Simulation summary

| compound | symmetry | system | theory | remark | surface energy relative to the bulk and H2 molecules [J/m²] |
|---|---|---|---|---|---|
| wurtzite SiGe(10-10) slab | P6<sub>3</sub>mc, #186 | 10.2 Å film, hydrogen-capped | DFT-PBE | doubtful: it includes the strain energy of another functional's geometry | 0.226 |